Calculated properties

When an Al atom (bonded to 4 O at 1.82 to 2.05 Å; 1.8 Å from the defect's centre; 0.1 Å into the amorphous Al2O3 from the interface) at an O vacancy (charge 0; 0.6 Å into the amorphous ZrO2 from the interface) in a stack of non-crystalline ZrO2 layer over a non-crystalline Al2O3 underlayer is calculated with PBEsol ΔSCF on HSE06 geometries (remark: atoms' shifts narrowly missed their lab check; one small model of the interface; the frozen core made Al's shifts 12% off in test molecules), the Al 2p core-level shift with respect to the mean binding energy in the interior of a-Al2O3 without the defect is -0.21 eV, the initial-state contribution to the Al 2p core-level shift relative to the mean line position inside defect-free amorphous Al2O3 is 0.77 eV and the screening contribution to the Al 2p binding-energy shift with respect to the average inside the a-Al2O3 without the defect is -0.98 eV.

We ran r²SCAN ΔSCF on an Al-on-Hf substitution complexed with an Al-on-Hf substitution in ordered Hf0.5Zr0.5O2 (space group Pc, #7) (polar orthorhombic phase, Hf and Zr in alternate (001) planes, charge -2, atom: Al with 6 O at 1.85 to 2.22 Å, part of the defect) (remark: such values missed their lab check, which had only other elements) and found that its Al 2p BE shift referenced to the aluminum-on-hafnium defect with charge -1 is -0.56 eV, its initial-state term of ΔEB(Al 2p) (reference: Al on the Hf site, defect charge -1) is -0.59 eV and its final-state contribution to the Al 2p core-level shift relative to Al on the Hf site in charge state -1 is 0.03 eV.

When an Al atom (bonded to 3 O at 1.75 to 1.78 Å and 1 N at 1.83 Å; bonded to the added N; 0.5 Å into the amorphous Al2O3 from the interface) at an O vacancy with added N (charge 0; spin moment 1 μB; 0.6 Å into the amorphous InGaZnO4 from the interface) in a stack of non-crystalline Al2O3 layer over a non-crystalline InGaZnO4 underlayer is calculated with HSE06 ΔSCF (remark: atoms' shifts narrowly missed their lab check; one small model of the interface; the mean of any spin-split line; the frozen core made Al's shifts 12% off in test molecules), the Al 2p core-level shift with respect to the mean binding energy in the interior of a-Al2O3 without the defect is -0.37 eV.

We ran PBEsol ΔSCF on r²SCAN geometries on a N-on-O substitution in sapphire (alumina) (charge +3, atom: Al with 5 O at 1.77 to 2.02 Å and 1 N at 2.09 Å, 2.1 Å from the defect) (remark: such values missed their lab check, which had only other elements) and found that its ΔBE(Al 2p) vs. defect-free bulk is 1.53 eV.

When an Al atom (bonded to 4 O at 1.75 to 1.79 Å; 5.6 Å into the amorphous Al2O3 from the interface) in a stack of Al2O3/In0.5Ga0.5As(110) is calculated with HSE06 ΔSCF (remark: atoms' shifts narrowly missed their lab check; one small model of the interface; the alloy is an ordered stand-in; the frozen core made Al's shifts 12% off in test molecules), the Al 2p core-level shift with respect to the mean binding energy in the a-Al2O3 interior is 0.18 eV.

We ran HSE06 ΔSCF on HSE06+D3(BJ) geometries on an Al atom (bonded to 4 O at 1.69 to 1.87 Å; 2.0 Å into the amorphous Al2O3 from the interface) in a stack of monolayer WSe2 capped with amorphous Al2O3 (remark: atoms' shifts narrowly missed their lab check; one small model of the interface; the frozen core made Al's shifts 12% off in test molecules) and found that its Al 2p core-level shift with respect to the mean binding energy in the a-Al2O3 interior is -1.23 eV.

We ran r²SCAN ΔSCF on HSE06 geometries on an Al atom (bonded to 5 O at 1.79 to 2.19 Å; 1.7 Å from the defect's centre; 2.0 Å into the amorphous Al2O3 from the interface) at an O vacancy (charge +2; 0.3 Å into the amorphous Al2O3 from the interface) in a stack of non-crystalline HfO2 layer over a non-crystalline Al2O3 underlayer (remark: atoms' shifts narrowly missed their lab check; one small model of the interface; includes a wider rearrangement of the stack; atoms move off their sites; the defect has rebonded away from its first site; the frozen core made Al's shifts 12% off in test molecules) and found that its Al 2p core-level shift with respect to the mean binding energy in the interior of a-Al2O3 without the defect is 0.61 eV.

When an Al atom (bonded to 5 O at 1.79 to 1.94 Å; 2.3 Å from the defect's centre; 5.5 Å into the amorphous Al2O3 from the interface) at an O vacancy (charge 0; 4.2 Å into the amorphous Al2O3 from the interface) in a stack of non-crystalline Al2O3 layer over a non-crystalline In3GaZn2O8 underlayer is calculated with r²SCAN ΔSCF on HSE06 geometries (remark: atoms' shifts narrowly missed their lab check; one small model of the interface; the frozen core made Al's shifts 12% off in test molecules), the defect-induced shift in the Al 2p binding energy of the same atom is -0.26 eV.

We ran HSE06 ΔSCF on r²SCAN geometries on an O-on-N substitution complexed with a S-on-N substitution in wurtzite aluminum nitride (charge 0, atom: Al with 1 O at 1.88 Å, 2 N at 1.93 to 1.94 Å, 1 S at 2.37 Å and 1 Al at 2.54 Å, 1.9 Å from the defect) (remark: such values missed their lab check, which had only other elements) and found that its ΔBE(Al 2p) vs. defect-free bulk is -0.64 eV.

We ran LAK ΔSCF on r²SCAN geometries on an Al atom (bonded to 4 O at 1.86 to 1.99 Å and 1 N at 1.92 Å; 2.1 Å into the amorphous Al2O3 from the electrode's outer plane) in a stack of amorphous Al2O3 film with TiN(001) top and bottom electrodes (remark: atoms' shifts narrowly missed their lab check; one small model of the interface; the stack has a lower, rebuilt form; the shift's zero is unsure by a few tenths of an eV; the frozen core made Al's shifts 12% off in test molecules) and found that its ΔBE(Al 2p) vs. the mean in amorphous Al2O3 at 3–5.5 Å from the metal is -0.21 eV.

We ran PBEsol ΔSCF on r²SCAN geometries on an Al atom (bonded to 8 Ti at 2.75 to 3.11 Å and 2 Hf at 3.01 to 3.22 Å; in the electrode's outer plane) in a stack of amorphous HfO2 film with Ti3AlC(001) top and bottom electrodes (remark: atoms' shifts narrowly missed their lab check; one small model of the interface; the stack's own moments are left out; the frozen core made Al's shifts 12% off in test molecules) and found that its Al 2p core-level shift relative to the mean binding energy inside the electrode is -0.18 eV, its initial-state contribution to the Al 2p core-level shift relative to the mean line inside the electrode is -0.06 eV and its final-state contribution to the Al 2p core-level shift relative to the mean line inside the electrode is -0.12 eV.

We ran PBEsol ΔSCF on HSE06+D3(BJ) geometries on an Al atom (bonded to 4 O at 1.70 to 1.81 Å; 2.0 Å into the amorphous Al2O3 from the interface) in a stack of amorphous Al2O3 on monolayer MoS2 (remark: atoms' shifts narrowly missed their lab check; one small model of the interface; the frozen core made Al's shifts 12% off in test molecules) and found that its Al 2p core-level shift with respect to the mean binding energy in the a-Al2O3 interior is -0.75 eV, its initial-state Al 2p CLS (vs. a-Al2O3 interior average) is -0.69 eV and its final-state (relaxation) component of the Al 2p chemical shift referenced to the mean peak position inside the amorphous Al2O3 is -0.06 eV.

When an Al atom (bonded to 4 O at 1.70 to 1.80 Å; 1.8 Å from the defect's centre; 3.3 Å into the amorphous Al2O3 from the interface) at an O vacancy (charge +2; 5.1 Å into the amorphous Al2O3 from the interface) in a stack of non-crystalline Al2O3 layer over a non-crystalline InGaZn4O7 underlayer is calculated with PBEsol ΔSCF on HSE06 geometries (remark: atoms' shifts narrowly missed their lab check; one small model of the interface; includes a wider rearrangement of the stack; the frozen core made Al's shifts 12% off in test molecules), the defect-induced shift in the Al 2p binding energy of the same atom is 1.07 eV, the initial-state part of the defect-induced Al 2p BE shift (same atom, with vs. without the defect) is 0.98 eV and the core-hole screening contribution to the Al 2p shift with respect to the same atom in the absence of the defect is 0.09 eV.

We ran PBEsol ΔSCF on HSE06 geometries on an Al atom (bonded to 3 N at 1.81 to 1.82 Å; 2.4 Å from the defect's centre; 5.9 Å into the Al0.25Ga0.75N from the interface at the Ga face (0001) of Al0.25Ga0.75N) at an N vacancy (charge +3; 6.1 Å into the Al0.25Ga0.75N from the interface at the N face (000-1) of Al0.25Ga0.75N) in a stack of Al2O3/Al0.25Ga0.75N(0001) (remark: atoms' shifts narrowly missed their lab check; one small model of the interface; the glass has partly ordered; the frozen core made Al's shifts 12% off in test molecules) and found that its Al 2p XPS chemical shift relative to the average binding energy inside defect-free Al0.25Ga0.75N is 1.68 eV, its Al 2p binding energy shift due to initial-state effects, relative to the line averaged over the Al0.25Ga0.75N interior before the defect is introduced is 1.76 eV and its Al 2p final-state shift vs. the average peak position in the interior of the pristine Al0.25Ga0.75N is -0.08 eV.

When an Al atom (bonded to 3 O at 1.80 to 1.88 Å and 1 C at 1.99 Å; 3.1 Å from the defect's centre; 0.9 Å into the amorphous Al2O3 from the interface at the C face (000-1) of 4H-SiC) at a C dangling bond (backed by three Si) (charge 0; spin moment 1 μB; 1.1 Å into the 4H-SiC from the interface at the C face (000-1) of 4H-SiC) in a stack of Al2O3 on 4H-SiC(0001) is calculated with PBEsol ΔSCF on HSE06 geometries (remark: atoms' shifts narrowly missed their lab check; one small model of the interface; the mean of any spin-split line; the frozen core made Al's shifts 12% off in test molecules), the Al 2p core-level shift with respect to the mean binding energy in the interior of a-Al2O3 without the defect is -0.45 eV.

When an Al atom (bonded to 2 O at 1.80 to 1.85 Å, 3 W at 2.61 to 3.24 Å and 1 Al at 2.81 Å; 2.1 Å into the amorphous Al2O3 from the electrode's outer plane) in a stack of metal-insulator-metal structure with W(110) electrodes and an amorphous Al2O3 dielectric is calculated with LAK ΔSCF on r²SCAN geometries (remark: atoms' shifts narrowly missed their lab check; one small model of the interface; the stack has a lower, rebuilt form; the shift's zero is unsure by a few tenths of an eV; the frozen core made Al's shifts 12% off in test molecules), the ΔBE(Al 2p) vs. the mean in amorphous Al2O3 at 3–5.5 Å from the metal is -2.36 eV.